At the r2SCAN level, rhombohedral ordered Sn0.5Ge2.5N4 [R-3m] shows an average electron effective mass of 0.19 m_0.
At the PBEsol level, tetragonal Cs3ZnBr5 [I4/mcm] ((001) in-plane biaxial strain of -1.5%) shows an average electron effective mass of 0.37 m_0.